Simulation summary

orthorhombic VTi3 (Cmcm) | PET-MAD-S 1.6 (machine-learned potential) | formation energy: 0.07 eV per atom
trigonal Pt7Rh2(10-10) slab (P-31m), film thickness 16.5 Å | PBEsol | work function: 5.17 eV
tetragonal Pt2YMg4 (P42/mnm) | r2SCAN | formation energy: -0.72 eV per atom
trigonal AlGa7N5P3 (P3m1), oxygen replacing nitrogen (site 5 of 5), 1 out of 15 | r2SCAN | unit-cell parameter a: 3.438 Å | c-axis lattice parameter: 22.50 Å | avg. dopant–NN distance (4 neighbors): 2.108 Å | relative change in volume per atom: 0.980 %
monoclinic AlGa2AsSe3(0 1 0) slab (Cm), film thickness 5.8 Å | HSE12 (remark: doubtful: the cell's symmetry or starting geometry may have kept it from a lower structure) | theoretical minimum direct energy gap: 1.637 eV
tetragonal AgPd5Y2 (I4/mmm) | r2SCAN+SOC | D(E) averaged from about 0.4 eV below to about 0.4 eV above E_F: 0.169 states/eV per atom
L21 AlRu2Nb, tungsten replacing niobium, 1 out of 8 | r2SCAN | unit-cell parameter a: 6.143 Å | avg. dopant–NN distance (8 neighbors): 2.633 Å | relative change in volume per atom: -0.546 %
HfTiN2 (I41/amd), neutral N vacancy, 32-atom cell, from the pure elements | MACE-MPA-0 (machine-learned potential) | formation energy: 3.00 eV
tetragonal Pd4WV (P4/mmm) | PBEsol | D(E) averaged from about 0.2 eV below to about 0.2 eV above E_F: 0.852 states/eV per atom
HfPd9Sn2 (P4/mmm), neutral Pd vacancy (site 1 of 4), 24-atom cell | r2SCAN+SOC | D(E) averaged from about 0.4 eV below to about 0.4 eV above E_F: 0.248 states/eV per atom
ThCr2Si2-type Fe2TbGe2 | PBEsol | theoretical bandgap energy: 0.00 eV
tetragonal HfTiCN (P4mm) | r2SCAN | D(E) averaged from about 0.4 eV below to about 0.4 eV above E_F: 0.278 states/eV per atom
ZrPd2O6 (P-31m), (11-20) surface, 7.6 Å film | HSE06 | surface energy σ: 1.75 J/m^2
Ba2CaFeO6 (Fm-3m) | PBEsol+DMFT | largest long-lived d-shell local moment in the paramagnetic state: 2.662 μB | largest instantaneous d-shell magnetic moment: 2.966 μB
Pt7Ga2Sn (I4/mmm), (100) surface, 6.1 Å film | HSE06 | theoretical bandgap energy: 0.00 eV
monoclinic GaCuV2(0 0 1) slab (P21/m), film thickness 8.3 Å | r2SCAN+SOC | work function: 5.12 eV